Calculated properties

Task: estimate the r²SCAN on HSE06 geometries result for Ge on Si's site next to interstitial O in alpha-quartz SiO2 (space group P3221) (charge +2, spin 1, about C1 symmetry, nucleus: O with 2 Si at 1.61 to 1.62 Å, 2.81 Å from the atom with the most spin) (remark: in a test radical the isotropic part was over 25% off the all-electron value).
Answer: a_iso(¹⁷O) -1.68 MHz and ¹⁷O axial hyperfine parameter b with A∥ = a + 2b -1.72 MHz

Q: What does r²SCAN on HSE06 geometries give for molybdenum on the hafnium site in monoclinic HfO2 (charge 0, spin 1, about C1 symmetry, nucleus: O with 1 Mo at 2.13 Å and 3 Hf at 2.14 to 2.25 Å, 2.13 Å from the atom with the most spin) (remark: in a test radical the isotropic part was over 25% off the all-electron value)?
A: The a_iso(¹⁷O) is -2.75 MHz and the ¹⁷O axial hyperfine parameter b with A∥ = a + 2b is -2.39 MHz.